{"formula": "Cu self-diffusion along the Σ11 (332)[1-10] symmetric tilt grain boundary in fcc Cu", "xc": "GGA-PBEsol", "remark": "the same calculation in r2SCAN missed its lab check", "activation energy including any defect formation (along [1-10]) [eV]": 1.19, "activation energy including any defect formation (along [11-3]) [eV]": 1.51, "activation energy in the easiest direction minus the bulk's [eV]": -0.88}